DFT results

[RPBE//r2SCAN+rVV10] aminated monoclinic HfO2(001) with 3.8 nm⁻² of bridging NH2 and 3.8 nm⁻² of bridging OH, etch step *Hf + *OH + HBr(g) → *Hf-Br + H2O(g) (HBr turning OH into H2O), A = 1.06 nm² per surface cell (remark: not checked against measurements; a lower path may exist; the surface is metastable, as it has a lower form): ΔE‡ relative to the adsorbed state = 0.28 eV, energy of the transition state relative to the isolated reactants = 0.35 eV
[HSE06 on r2SCAN geometries (VASP)] gallium(III) arsenide in F-43m, Fe substituting for Ga at the (111) coherent twin boundary, twinned by rotation, not reflection, net charge 0 (remark: not checked against measurements): E_seg at the site nearest the fault plane, negative for binding = -0.023 eV
[LC-ωPBE-D3(BJ)/SMD//B3LYP-D4] breaking of the Si-O bond in a cluster model of SiO2, Si(OH)3-OSi(OSiH3)3, on reaction with F⁻ in the aqueous phase, 3 added explicit waters, c(etchant) = 1 mol/L, along the associative path (remark: this method missed its lab check): effective activation Gibbs energy at 25 °C (maximum rise above the lowest preceding minimum, reactants included) = 54.9 kJ mol⁻¹, log10 of the Eyring rate constant per bond (s⁻¹) at 25 °C and 1 M etchant = 3.2
[PBE0-D3(BJ) on r2SCAN+rVV10 geometries] organosilicate glass (SiCOH) with CH3/Si = 2/3 (Si27C18O45H54 model), reaction Si-CH3 + H2S → Si-SH + CH4 of one molecule with one Si-CH3 bond, minimum over the sampled bonds of this type (remark: the same calculation in r2SCAN+rVV10 missed its lab check on reaction energies; the glass is a bond-switching model): reaction energy (relative to the gas-phase molecule and pristine glass, by-product in the gas phase, negative if exothermic) = -0.74 eV
[rev-vdW-DF2] the reaction CHCCHCHCC* → CCCHCHCC* + H* on Mo(111): C–H distance in the transition state, breaking bond = 1.52 Å, magnitude of the imaginary frequency at the transition state in the rigid-slab approximation = 1024 cm-1, net adsorbate charge at the transition state from Bader analysis = -3.05 e, change in forward activation energy on including zero-point energy = -0.12 eV
[CCSD(T)//ωB97X-D3(BJ)] gas-phase dissociation BH2Et → BHEt + H (remark: not checked against measurements): bond dissociation energy at 0 K = 4.43 eV
[a mean-field microkinetic model on optB88-vdW//rev-vdW-DF2 (worse than guessing on published processes)] thermal ALD of IrAl on Al/Ir-terminated IrAl(110) using IrH(PF3)4, Al(CH3)2Cl and H2 in sequence, doses: 10 Pa for 2 s then 100 Pa for 10 s then 100 Pa for 10 s, with 5 s purges (remark: this model missed its lab check; growth from the precursor alone may be false; no growth of IrAl, with solid AlF3 favoured; that may be false, as this functional puts deposition too far uphill; not yet steady): net Al gain per ALD cycle at a substrate temperature of 100 °C = 0.00 atoms/nm², net Ir gain per ALD cycle at a substrate temperature of 100 °C = 0.00 atoms/nm²
[rev-vdW-DF2] H-covered Si(110) surface, band of the Si-H stretch of SiH bonded to Ge and two Si (one mode per cell) at the reacting site after the step H* + H* → H2(g) (at two bonded surface atoms (Ge-H and Ge-H)), A_cell = 1.3 nm² (remark: the product may have lower forms): average interatomic distance in the bonds that stretch = 1.511 Å
[hybrid DFT (HSE06)] wurtzite GaN in P63mc, B on Ga's site next to a vacancy of Ga, charge -1, spin 1, about C1 symmetry, nucleus: Ga with 4 N at 1.92 to 1.96 Å, 5.26 Å from the atom with the most spin: C_Q(⁶⁹Ga) = 12.4 MHz, asymmetry parameter η = 0.20, atomic spin population (Voronoi partitioning) = -0.005 electrons, s-orbital spin population in the atom's PAW sphere = -0.006 electrons, integrated p spin density inside the atomic PAW sphere = -0.011 electrons, atomic d spin population ρ_d (PAW sphere) = 0.009 electrons
[DFT (r2SCAN)] amorphous indium gallium zinc oxide with an atomic ratio of In:Ga:Zn = 2:1:3, Ga atom (bonded to 5 O; to 4 O without the defect; 3.16 Å from the defect) at an O vacancy holding one H (charge -1; as H on metal; the missing O was bonded to 1 In and 2 Zn; nearest metals Zn at 1.9 Å, Zn at 2.2 Å, In at 2.4 Å, In at 2.8 Å and Zn at 3.1 Å) (remark: such values missed their lab check; a learned potential made the glass; it may ionize in a larger cell; metals trap two of the electrons, and in HSE06 such forms are almost never as stable as charge +1): gallium-71 quadrupolar coupling C_Q = 12.7 MHz, electric field gradient asymmetry parameter = 0.77
[DFT (r2SCAN)] alpha-Al2O3 in R-3c, Os on Al's site, net spin 2 μB at charge +1 and 1 μB at charge 0 (remark: such values missed their lab check): PL FWHM (0 K, electron capture, initial charge +1) = 0.71 eV, FWHM at 0 K of the luminescence from hole capture by a centre of charge 0 = 0.69 eV
[transition-state theory on r2SCAN+rVV10] amorphous Ta2O5 with 4.7 OH/nm², tricarbonyl(trimethylenemethane)ruthenium adsorbed on a full inhibitor layer of trimethoxy(propyl)silane (bound by Si(nPr)(OMe)3 + H* → SiC5H13O2* + CH4O; 1.6 per nm²), 1.27 nm² supercell, gas pressure 10 Pa (remark: not checked against measurements; one patch of a glass that a learned potential made; the slab has a lower form; with estimated vibrations): log10(equilibrium coverage) of the molecularly adsorbed species at 250 °C, as a fraction of sites and with reactions neglected = -7.7
[RPBE] Zr impurity at the (10-12) symmetric tilt boundary with [1-210] tilt axis in hexagonal close-packed Ru, solute coverage of one atom per 0.69 nm² (remark: only its sign in r2SCAN was checked against measurements): change in Griffith work of interfacial separation per solute atom (Rice-Wang, negative if embrittling), solute kept at the site where cleavage finds it = -0.13 eV
[r2SCAN+rVV10//rev-vdW-DF2] loss of one H atom from adsorbed COOH to the Co/Si-terminated CoSi(100) surface, leaving CO2* and H* (remark: not checked against measurements; the slab's lower magnetic state isn't used): reaction energy E_rxn, non-interacting separate adsorbates = 0.28 eV
[DFT (PBEsol)] Al5/Pt(111), lowest total energy among the structures sampled, no cluster-surface reaction (remark: the same calculation in r2SCAN+rVV10 missed its lab check): energy gain per atom on clustering of isolated adatoms (positive if clustering is favourable) = -0.11 eV, ΔE per atom relative to bulk metal = -1.26 eV, E_b/n relative to isolated gas-phase atoms (positive = bound) = 5.07 eV, binding energy relative to separate adsorbed clusters of 3 and 2 atoms (positive if bound) = -0.27 eV
[harmonic transition-state theory on rev-vdW-DF2] elementary step Rh(PF3)* + * → Rh* + PF3* on Rh(111) (remark: this method missed its lab check on barriers): log10 of the rate constant of the forward reaction in s⁻¹ at 200 °C = 10.9, log10 of the rate constant of the forward reaction in s⁻¹ at 300 °C = 11.2, log10 of the rate constant of the forward reaction in s⁻¹ at 400 °C = 11.3, log10 of the reverse rate constant in s⁻¹ at 300 °C, per site at unit coverages = 10.6